DFT results

According to DFT (PBE), Al$_3$Ga$_2$ScN$_6$ (space group P3m1, #156) has a formation energy of -1.06 eV/atom.
At the DFT-LDA level, HgCsAs$_3$O$_6$ (space group R3, #146) (remark: doubtful: it includes the strain energy of another functional's geometry) shows a formation energy of -1.30 eV/atom.
According to WC, GeSi4C4Sn (space group P3m1) (remark: doubtful: it includes the strain energy of another functional's geometry) has a formation energy of 0.23 eV/atom.
At the DFT (PBE) level, PtTaTe$_4$ (space group P2/m, #10) (remark: doubtful: it includes the strain energy of another functional's geometry) shows a formation energy of -0.22 eV/atom.
According to DFT-LDA, CdIn2GeO6 (space group P-6m2) (remark: doubtful: it includes the strain energy of another functional's geometry) has a formation energy of -1.58 eV/atom.
At the DFT (PBE) level, Pb$_2$K$_2$PSb (space group P3m1, #156) shows a formation energy of -0.28 eV/atom.
According to r2SCAN meta-GGA, hafnium zirconate (space group Pmn2$_1$, #31) has a formation energy of -3.82 eV/atom.
At the MACE-MPA-0 (machine-learned potential) level, VWN$_2$ (space group P3m1, #156) shows a formation energy of -0.53 eV/atom.